Crystal, Symmetry, Theory, Volume [Å³/atom]
KCdAs, "P4/nmm, tetragonal", r2SCAN+rVV10, 27